DFT results

DFT (r2SCAN) predicts that orthorhombic Zn5Ir6Hf (Cmmm) has a density of states at the Fermi level with spin-orbit coupling of 0.39 per eV per atom and a cohesive energy per atom with spin-orbit coupling (SOC) of 4.70 eV atom⁻¹.